compound; system; functional; remark; result
InGaZnO4 quenched into the amorphous state at 3 K ps⁻¹; "O atom (bonded to 3 Ga; 3.16 Å from the defect) at an O vacancy holding two H (charge +2; as one H on metal and a hydroxyl; the missing O was bonded to 2 In and 1 Zn; nearest metals In at 2.1 Å, Zn at 2.1 Å, In at 2.2 Å, Ga at 2.9 Å and Zn at 3.4 Å)"; HSE06 on r2SCAN geometries; "such values missed their lab check; a learned potential made the glass"; C_Q (e²qQ/h) of ¹⁷O 6.33 MHz
amorphous InGaO_x (In/Ga = 3/1); O atom (bonded to 2 In and 1 Ga at 1.84 to 2.32 Å), defect-free, quenched sample 2; r2SCAN meta-GGA; "such values missed their lab check; a learned potential made the glass"; "C_Q (e²qQ/h) of ¹⁷O 4.41 MHz; asymmetry parameter of the nuclear quadrupole interaction 0.51"
non-crystalline In–Ga–Zn oxide with [In]:[Ga]:[Zn] = 3:1:1; O atom (bonded to 2 In and 1 Ga at 1.88 to 2.15 Å) (the lower in coupling of 2 such), defect-free, quenched sample 4; r2SCAN meta-GGA; "such values missed their lab check; a learned potential made the glass"; "C_Q (e²qQ/h) of ¹⁷O 2.47 MHz; asymmetry parameter of the nuclear quadrupole interaction 0.46"
non-crystalline In–Ga–Zn oxide with [In]:[Ga]:[Zn] = 1:3:2; "O atom (bonded to 2 In, 1 Ga and 1 Zn; to 2 In and 1 Ga without the defect; 2.58 Å from the defect) at interstitial H (charge -1; as H on metal; nearest metals Zn at 1.6 Å, Ga at 2.2 Å, Zn at 2.7 Å, Ga at 2.9 Å and In at 3.0 Å)"; r2SCAN meta-GGA; "such values missed their lab check; a learned potential made the glass; usually not the lowest form at this charge"; "C_Q (e²qQ/h) of ¹⁷O 2.98 MHz; asymmetry parameter of the nuclear quadrupole interaction 0.45"
non-crystalline In–Ga–Zn oxide with [In]:[Ga]:[Zn] = 2:1:1; "O atom (bonded to 1 In, 1 Ga and 1 Zn; to 2 In and 1 Ga without the defect; 2.13 Å from the defect) at an O vacancy (charge +2; the missing O was bonded to 2 Ga and 1 Zn; nearest metals Zn at 2.0 Å, Ga at 2.2 Å, Ga at 2.3 Å, Ga at 2.5 Å and Ga at 3.3 Å)"; r2SCAN meta-GGA; "such values missed their lab check; a learned potential made the glass"; "C_Q (e²qQ/h) of ¹⁷O 3.67 MHz; asymmetry parameter of the nuclear quadrupole interaction 0.35"